crystal & space group & case & theory & remark & static dielectric constant & measured \\
\hline
trigonal Al6 As1 P2 Sb3 & #156 & - & r²SCAN+D3(BJ) & doubtful & 10.8 & - \\
KScTe2 & P63/mmc & on the lattice of RbScTe2 & DFT-LDA & doubtful & 18.0 & - \\
rhombohedral Cs4 P2 Zn1 & #166 & biaxially strained by +1.6% in the (0001) plane & DFT (PBEsol) & doubtful & 9.8 & - \\
tetragonal ordered Cs$_3$Au$_2$Br$_{0.5}$Cl$_{0.5}$ & #139 & - & r2SCAN meta-GGA & - & 8.2 & - \\
monoclinic Bi1 O4 Rb2 Sb1 & #5 & - & r²SCAN+D3(BJ) & - & 10.4 & - \\
cubic Be1 Te4 Zn3 & #215 & (111)-plane biaxial strain: +1.5%, cell clamped out of plane & PBEsol+D3(BJ) & - & 10.7 & - \\
Cs2GeP2 & Ibam & - & DFT (PBEsol) & - & 11.1 & - \\
tetragonal K2 Mg1 Se4 Sn1 & #82 & - & r2SCAN meta-GGA & - & 10.3 & - \\
tetragonal O1 Sr2 Te1 & #129 & - & DFT (PBEsol) & - & 13.7 & - \\
tetragonal Na1 O4 Rb2 Tc1 & #82 & - & r²SCAN+D3(BJ) & doubtful & 7.7 & - \\
monoclinic ordered Cd$_{0.5}$Mg$_{0.5}$S$_{0.5}$Se$_{0.5}$ & #6 & - & r2SCAN meta-GGA & - & 7.9 & - \\
tetragonal F1 H2 K2 Rb1 & #139 & biaxially strained by +0.75% in the (001) plane & DFT (PBEsol) & - & 8.0 & - \\
BiTaO4 & I41/a & - & r2SCAN meta-GGA & - & 37.9 & BiTaO4 (phase not stated): static permittivity 43.5 (ceramic, microwave frequency) \\
orthorhombic ordered Cd$_{0.5}$Zn$_{0.5}$Te & #26 & under +1.5% shear between [100] and [001] & DFT (PBEsol) & doubtful & 11.3 & - \\
tetragonal Hf1 Se4 Si1 & #141 & - & r²SCAN+D3(BJ) & - & 16.4 & - \\
Al2Se2Te & I41md & -1.5% uniaxial strain along [100] & DFT (PBEsol) & - & 8.8 & - \\